Calculated properties

Calculations on the surface reaction CH2CHCHCCH2* → CH2CCHCCH2* + H* on the Si-terminated PtSi(011) surface (axes b < a < c) with r²SCAN+rVV10//rev-vdW-DF2 (remark: not checked against measurements) yield a ΔE_rxn (species adsorbed separately) of 0.55 eV. With DFT (r2SCAN), we obtain for Zn_{i} migration in TiC [Fm-3m] (remark: not checked against measurements) a migration energy for three-dimensional diffusion of 2.40 eV, a highest saddle-point energy along the Zn diffusion path relative to bulk Zn of 8.46 eV, an energy cost of the true interstitial over the most stable form, where it replaces a host atom on its site of 0.63 eV and a migration barrier for purely interstitial diffusion, without occupying a host lattice site of 1.78 eV. With hybrid DFT (HSE06), we obtain for interstitial F in InGaZnO4 [P2/m] (with its cations ordered, net spin 1 μB at charge 0 and 0 μB at charge -1) (remark: such energies were too low in their lab check) a vertical PL energy, conduction band electron captured by the defect at q = 0 of 0.21 eV and an E_opt (vertical), hole photoionization to the valence band from charge 0 of 2.81 eV. With HISS, we obtain for As incorporated on the O sublattice in β-Ga2O3 (O sublattice position coordinated by 3 Ga atoms, mean separation 1.91 Å, total spin magnetization 1 μB (charge state 0), 0 μB (charge state -1)) (remark: one charge is never the lowest (negative U); the host also self-traps holes; such barriers missed their lab check, and real ones can be far lower) an activation barrier for capture of a hole at charge -1, Marcus model of 1.24 eV. With hybrid DFT (HSE06), we obtain for F on O's site in amorphous In-Ga-Zn oxide (In:Ga:Zn = 2:1:1) (at an O site originally bonded to Ga at 1.87 Å, In at 2.10 Å, In at 2.25 Å) (remark: a learned potential made the glass; not checked against measurements; one site in one model) a reaction energy for filling the oxygen vacancy with ½F2 (charge state 0 → +1, Fermi level at the CBM, negative if favorable) of -4.63 eV and a reaction energy for filling the oxygen vacancy with ½F2 (charge state +2 → +1, Fermi level at the CBM, negative if favorable) of -4.36 eV. With optB88-vdW//rev-vdW-DF2, we obtain for Mo(CH2CHCH2)4(g) + 12 HCOOH(g) → Mo(s) + 24 CO(g) + 22 H2(g) (remark: this method missed its lab check, putting depositions too far uphill) a ΔE_rxn (electronic) of 27.06 eV, a thermodynamic driving force as ΔG of reaction at 200 °C, each gas at 1 bar of -0.41 eV, a thermodynamic driving force as ΔG of reaction at 300 °C, each gas at 1 bar of -4.97 eV and a thermodynamic driving force as ΔG of reaction at 400 °C, each gas at 1 bar of -9.56 eV. With rev-vdW-DF2//r²SCAN+rVV10, we obtain for the reaction Si(nPr)(OMe)3 → C6H15O3Si* + H* (by C-H scission, with the H going to the surface's N; Si(nPr)(OMe)3 = trimethoxy(propyl)silane) on clean (100)-oriented TiN surface (supercell area of 1.16 nm²) (remark: r2SCAN+rVV10 missed its lab check on barriers; crowded by its periodic images) an activation energy from the adsorbed state of 1.44 eV and an apparent barrier (transition state vs. separated reactants) of -0.49 eV. Calculations on the gas-phase dissociative electron attachment e⁻ + Ga(allyl)Me2 → Ga(allyl)Me + CH3⁻ with B2GP-PLYP-D3(BJ)//ωB97X-D3(BJ) (remark: not checked against measurements) yield a thermochemical reaction threshold ΔE(0 K) of 3.18 eV. With transition-state theory on r²SCAN+rVV10 (no better than guessing on published processes), we obtain for the initial uptake of tetrakis(tert-butoxo)hafnium after the inhibitor pyridine (100 Pa; a full layer wherever it stays) on clean (111) surface of copper in comparison with amorphous HfO2 bearing 6.7 OH per square nanometer (precursor partial pressure 10 Pa) (remark: this method missed its lab check on sticking probabilities; first steps on ideal surfaces, not a film's selectivity; one patch of a glass that a learned potential made; the limits are for a further step that takes 1 s or no time; this approach missed its lab check on selectivity; uptake on Cu(111) is rough) a log10 uptake-rate ratio, Cu(111) over HfO2, at 350 °C (lower bound) of -3.9 and an upper bound for the uptake rate on Cu(111) relative to that on HfO2, as log10, at 350 °C of -0.2. Calculations on Cu [Fm-3m] (in tension along [100], other stresses relaxed) with DFT (r2SCAN) (remark: past the first instability in r2SCAN) yield a stiffness of the softest long-wavelength acoustic mode at a tensile strain of 10% of -1.7 GPa, a stiffness of the softest long-wavelength acoustic mode at a tensile strain of 15% of -11.9 GPa, a stiffness of the softest long-wavelength acoustic mode at a tensile strain of 22.5% of -22.6 GPa and a stiffness of the softest long-wavelength acoustic mode at a tensile strain of 30% of -27.8 GPa. With DFT (r2SCAN), we obtain for H interstitial near the amorphous ZrO2/amorphous Al2O3 interface (0.6 Å inside a-Al2O3 from interface 1, coordinated by 1 O (q = +1) or 2 Zr (q = -1)) (remark: one site in one model; a metastable level in HSE06; the same calculation in HSE06 missed its lab check) a Fermi level above the amorphous ZrO2 VBM at which charge states 0 and -1 have equal formation energy of 1.48 eV. With r²SCAN ΔSCF, we obtain for an O atom (bonded to 4 Zr at 2.13 to 2.34 Å; 4.5 Å into the monoclinic ZrO2(010) from the electrode's outer plane) in a stack of O-enriched TiN(001)/monoclinic ZrO2(010)/TiN(001) heterostructure (O excess of 5.5 nm⁻²) (remark: atoms' shifts narrowly missed their lab check; one small model of the interface; the shift's zero is unsure by a few tenths of an eV) an EB − ⟨EB⟩ for O 1s (average taken in monoclinic ZrO2(010), 3–5.5 Å from the metal) of 0.31 eV.